Formula, Symmetry, System, Method, Remark, Result
tin sesquioxide, R-3, under biaxial strain of +1.2% in the (0001) plane, r2SCAN+rVV10, without LO-TO splitting, ω_max(Γ) 640 1/cm
Ba2GeTe5, Cm, -, optB88-vdW, -, electronic density of states near the Fermi level (within about 0.4 eV) 0.158 states/eV per atom
Ga4AlP4As, Imm2, -, PET-OMat-S (machine-learned potential), -, mean atomic volume 21.4 Å³ per atom
SnSi5, P3m1, -, SCAN, -, heat of formation 0.12 eV per atom
In2Ga2S3Se, Cm, -, PBEsol, -, computed bandgap 0.90 eV
Mg2Sc2MoWO8, C2/m, -, vdW-DF2, "not the ground state; doubtful: the run may have ended in a false, metastable or unconverged electronic or spin state", largest single-site spin moment (m_max) 0.034 μB
Mg2Zn3Te5, I-4m2, -0.75% uniaxial strain along [110], PBEsol, -, elastic strain energy 0.158 meV per atom; uniaxial stress σ (positive in tension) -0.223 GPa
Mg4SSe3, Pm-3m, "ε_[110] = +0.8%, uniaxial", PBEsol, -, elastic strain energy 0.424 meV per atom; uniaxial stress σ (positive in tension) 0.885 GPa